DFT results

Compound & Symmetry & Method & Remark & ΔE‡_diss from H2(g) (r²SCAN) [eV] & Energy barrier for H2 dissociation from the molecularly adsorbed state (r²SCAN) [eV] & r²SCAN transition state energy for dissociative chemisorption of H2 [eV] & Final-state energy for H2 dissociation onto adjacent sites (r2SCAN) [eV] \\
\hline
(010) La2Ba2O5 surface & Pbam & r2SCAN & on (010), next to Ba, La and O & 0.15 & 0.24 & 0.15 & 0.02 \\